First-principles data

polar o-phase (Pca21) Hf$_{0.5}$Zr$_{0.5}$O$_2$ (100) film with 6 layers of metal ions and vacuum on both sides, polar c axis, alternating Hf and Zr planes, under +3% biaxial strain, clean surfaces; LDA on r2SCAN+rVV10 geometries (remark: not checked against measurements; it may have no barrier to the lower form; only metastable); vacuum level on the side the polarization points toward minus that on the opposite side -0.43 eV
clean Cu(111), band of the antisymmetric C-H stretch of CH3 bonded to Si (6 modes per cell) at the reacting site after the step SiMe3(NMe2) → SiMe3* + NMe2*, slab model with a cell area of 0.9 nm²; DFT-PBEsol (remark: such values missed their lab check in r2SCAN+rVV10; the product may have lower forms); mean harmonic wavenumber weighted by IR intensity 3000 cm-1
sapphire (Al$_2$O$_3$), $\mathrm{Zn_{Al}}$-$\mathrm{V_{O}}$ associate, charge +2, spin 1/2, about C1 symmetry, nucleus: O with 4 Al at 1.87 to 1.96 Å, 3.77 Å from the atom with the most spin; DFT-HSE06; ¹⁷O principal hyperfine coupling constant (smallest in magnitude) 0.38 MHz; ¹⁷O principal hyperfine coupling constant (middle by magnitude) 0.51 MHz; ¹⁷O A-tensor eigenvalue of largest magnitude -11.9 MHz; core correction A$_{1c}$ to the ¹⁷O Fermi-contact hyperfine coupling 3.35 MHz
monoclinic HfO2 (P21/c), Os on Hf's site, charge +1, spin 3/2, about C1 symmetry, nucleus: Hf with 7 O at 2.04 to 2.21 Å, 3.19 Å from the atom with the most spin; DD-PBE0 on HSE06 geometries; spin density integrated over the atom's Voronoi cell 0.003 electrons
amorphous In-Ga-Zn-O (In:Ga:Zn = 10:1:1), Zn atom (bonded to 4 O; 2.95 Å from the defect) at interstitial H (charge -1; as a hydroxyl; nearest metals In at 2.6 Å, In at 2.6 Å, In at 2.8 Å, In at 2.9 Å and Zn at 2.9 Å); HSE06 on r2SCAN geometries (remark: such values missed their lab check; a learned potential made the glass; metals trap two of the electrons, and in HSE06 such forms are almost never as stable as charge +1; includes a lasting rearrangement of the glass); electric quadrupole interaction constant C_Q(⁶⁷Zn) 29.4 MHz
Ir(CH$_2$CHCH$_2$)(CO)$_3$(a) → Ir(CH$_2$CHCH)(CO)$_3$(a) + H(a) on the Ir(211) surface with a preadsorbed hydrogen density of 5.5 atoms/nm², periodic surface cell of 1.82 square nanometres; optB88-vdW//rev-vdW-DF2 (remark: the same calculation in rev-vdW-DF2 missed its lab check on clean surfaces' barriers); saddle-point energy with respect to the gaseous reactant -2.20 eV
GaN, $\mathrm{W_{Ga}}$, q = +1, 2 unpaired spins; DFT-HSE06 (remark: from a small supercell, whose images affect the defect strongly); on-site spring constant k$_{min}$ of tungsten in the most compliant direction 20.6 eV/Å²; on-site force constant of W along the intermediate principal axis 27.2 eV/Å²; maximum principal value of the onsite force-constant tensor Φ$_{ii}$ of the tungsten atom 27.2 eV/Å²
bare GaP(110), reaction PH2C(CH3)3(g) → PHC(CH3)3* + H* (dissociative adsorption; PHC(CH3)3 goes to the Ga atom and H to the P atom) at two bonded surface atoms (bare Ga and bare P), computational cell spanning 1.25 nm^2; r2SCAN+rVV10; saddle-point distance R(P···Ga) of the bond formed in the reaction 2.37 angstrom; saddle-point distance R(H···P) of the bond formed in the reaction 1.65 angstrom; TS bond length of the scissile P-H bond 1.83 angstrom; imaginary wavenumber of the transition state (lower limit) 799 cm-1
AlHCl2* → AlCl2* + H* on η2-CuAl(001) (Al/Cu-terminated, axis convention b < c < a); rev-vdW-DF2 (remark: this method missed its lab check); activation barrier relative to the adsorbed reactant 0.73 eV; saddle-point energy with respect to the gaseous reactant -1.36 eV
tetragonal ZrSiO$_4$ (I4$_1$/amd, #141), $\mathrm{V_{Si}}$, net magnetization 1 μB (q = -1), 0 μB (q = -2), metastable geometry for q = -1; HISS (remark: one charge is never the lowest (negative U); such barriers missed their lab check, and real ones can be far lower); E$_b$,n (classical, CC diagram, q = -1 before capture) 1.35 eV; Marcus barrier height for electron trapping at the defect with charge -1 0.48 eV; activation barrier for capture of a hole at charge -2, Marcus model 0.36 eV
otherwise clean Si0.5Ge0.5(001)-2×1, strained to the lattice of Si (−2.0%), reaction PHC(CH3)3* → PC(CH3)3* + H* (decomposition of an adsorbed fragment; the group's H moves to a surface Ge atom that is three or more bonds from its site, and its P atom bonds to a surface Si atom that is two bonds from its site) at the two atoms of one dimer (Si-PHC(CH3)3 and Si-H), 2.36 nm² cell; rev-vdW-DF2//r2SCAN+rVV10 (remark: not checked against measurements; one random arrangement of the alloy); reaction energy -0.08 eV; reaction energy for forming the product at the most favourable site found -0.32 eV
bare zinc-blende ZnS(110), C atom (bonded to 3 H and O) of intact adsorbed MeOH, surface concentration Γ = 0.82 nm⁻²; PBEsol ΔSCF on r2SCAN+rVV10 geometries (remark: its lab check passed, but had no case like this); C 1s core-level binding energy (CLBE, from the surface's pre-adsorption vacuum level, aligned to one measured peak) 291.95 eV